## ordered SnS₁.₂₅Te₀.₅Se₀.₂₅ in Cm, monoclinic
PBEsol results
excess enthalpy over a mechanical mixture of Cm Sn₄S₅Se₃ and Cm Sn₄S₅Te₃: 6.969 meV/atom